DFT results

crystal, symmetry, experimental value, method, theoretical band gap [eV]
Mg₃PbSe₄, Pm-3m, -, GGA-PBE, 0.0
beta-Mg₃As₂, P-3m1, "Mg3As2 (cubic, Ia-3): band gap = 2.6 eV", HSE06@PBE, 1.5